We ran r2SCAN on V2Cu (space group P2_1/m, no. 11) and found that its bulk modulus is 161 GPa.